DFT results

* VGaNa$_{4}$N$_{4}$ (P2$_{1}$2$_{1}$2, #18): r2SCAN formation enthalpy -0.5 eV atom⁻¹
* BeS (Pnma, #62): rev-vdW-DF2 formation enthalpy -1.1 eV atom⁻¹; vs expt.: BeS (zincblende, F-43m): formation enthalpy -56 kcal/mol (298.15 K, solution calorimetry)
* Rb2SiO3 (Cmcm): HSE06 formation enthalpy -2.3 eV atom⁻¹; vs expt.: Rb2SiO3 (phase not stated): formation enthalpy -352.8 kcal/mol (single crystal, 298 K)
* Sn$_{2}$ZrO$_{6}$ (Pbcn, #60): r2SCAN formation enthalpy -2.5 eV atom⁻¹